amorphous InGaZnO4 of low density (4.75 g/cm³), O atom (bonded to 1 In and 2 Zn at 1.87 to 1.99 Å), defect-free, quenched sample 2 by HSE06 on r2SCAN geometries (remark: such values missed their lab check; a learned potential made the glass; the sign means little, as η is near 1) -> oxygen-17 quadrupolar coupling C_Q 5.95 MHz